{"formula": "Pb5Zr3Ti2O15", "sg": "Cmm2", "xc": "DFT-r2SCAN", "mh* (∥ a) [mₑ]": 0.49, "mh* (∥ b) [mₑ]": 0.51, "hole eff. mass (c direction) [mₑ]": 1.2}
{"formula": "Cl8NaPu2Rb", "sg": "P2/m, monoclinic", "xc": "r²SCAN+rVV10", "distance to the convex hull [meV per atom]": 92, "energy of cohesion [eV atom⁻¹]": 4.00, "density ρ [g cm⁻³]": 3.97, "DFT+SOC formation energy [eV atom⁻¹]": -2.327}